[r2SCAN with independent particles and HSE06's gap, at long wavelengths] AgZn2InTe4 (I-4): long-wave birefringence by independent particles = 0.013, long-wave refractive index by independent particles = 2.84
[DD-RSH-CAM with spin-orbit coupling] LaCO (C2/m): computed excess of the least direct gap over the band gap by DD-RSH-CAM = 0.00 eV